Q: What does HSE give for a neutral Pt vacancy (5-fold site) in LuPt2Si2 in P4/nmm (30-atom cell, from the pure elements) (remark: doubtful: it includes the strain energy of another functional's geometry)?
A: The defect formation energy is 3.39 eV.

Q: What does r²SCAN-L give for a neutral vacant nitrogen site (site 5 of 6) in ordered Hf₃.₅Zr₀.₅N₃ in Pm (relative to the pure elements, supercell of 28 atoms) (remark: doubtful: it includes the strain energy of another functional's geometry)?
A: The defect formation energy is 3.63 eV.

Task: estimate the PET-OMat-S (machine-learned potential) result for a neutral vacant strontium site in Ag1 In2 Sn1 Sr1 in I4mm (relative to the pure elements, supercell of 25 atoms).
Answer: defect formation energy 2.56 eV

Task: estimate the GGA-PBEsol result for a neutral vacant oxygen site (site 1 of 3) in Cr1 O5 P1 Zn1 in P1̄ (relative to the pure elements, supercell of 32 atoms).
Answer: defect formation energy 4.25 eV

Q: What does HSE give for the neutral selenium self-interstitial in Pd1 Rb2 Se2 in Immm (relative to the pure elements, supercell of 35 atoms) (remark: doubtful: it includes the strain energy of another functional's geometry)?
A: The defect formation energy is 0.73 eV.

Task: estimate the GGA-PBEsol result for a neutral Sb vacancy (site 2 of 3) in Ga2PSb in P1 (24-atom cell, from the pure elements).
Answer: defect formation energy 2.24 eV

Task: estimate the r²SCAN+D4 result for a neutral hydrogen interstitial in Al6 As3 Ga1 P4 in R3m (relative to the pure elements, supercell of 42 atoms).
Answer: defect formation energy 1.90 eV

Task: estimate the r²SCAN result for a neutral vacant indium site in In1 O1 Sc3 in Pm3̄m (relative to the pure elements, supercell of 35 atoms).
Answer: defect formation energy 3.70 eV